Mn2Ga5 (P4/mbm) (at 600 K) was studied in r²SCAN, where its third-order force as a percentage of the second-order force for classical thermal displacements equals 29, its percent of heat-carrying phonon scattering due to four-phonon processes equals 19 and its Wigner coherence term as a percentage of total κL equals 15.

tetragonal BaLaCuO2(BO3) (P4bm, tetragonal) was studied in r²SCAN, where its average second-order on-site IFC of Ba atoms equals 97 N/m, its average second-order on-site IFC of La atoms equals 193 N/m, its average second-order on-site IFC of Cu atoms equals 194 N/m, its average second-order on-site IFC of B atoms equals 590 N/m and its average second-order on-site IFC of O atoms equals 218 N/m.

cubic Mg3V2Al18 (Fd-3m, cubic) was studied in r²SCAN (remark: without LO-TO splitting), where its ω_max(Γ) equals 423 cm-1.

Within r²SCAN, Pr2O2(CN2) (P-3m1) is found to have a Pr root mean square displacement (1D RMSD) at 298 K of 0.074 angstrom, a C root mean square displacement (1D RMSD) at 298 K of 0.090 angstrom, an O root mean square displacement (1D RMSD) at 298 K of 0.085 angstrom and a N root mean square displacement (1D RMSD) at 298 K of 0.107 angstrom.